Computed values

Crystal & Space group & System & Method & Result \\
\hline
Sr$_{2}$IrZn & R3m, No. 160 & $\mathrm{Ir_{Zn}}^{0}$, 28-atom supercell, referenced to the pure elements & r2SCAN & formation energy E$_{f}$ 0.13 eV \\
YZrCu2Ga2 & P-6m2 & (11-20) surface, 8.5 Å film & r2SCAN & D(E) averaged from about 0.2 eV below to about 0.2 eV above E$_{F}$ 0.893 states/eV per atom \\
MgHgI2 & - & (11-20) film, about 8 Å thick (on the ordered crystal's own axes), with Cl for the outermost I & rVV10 & ionization energy 5.37 eV \\
H$_{3}$GaNF$_{3}$ & Aem2, No. 39 & - & r2SCAN & E$_{f}$ -1.72 eV atom⁻¹ \\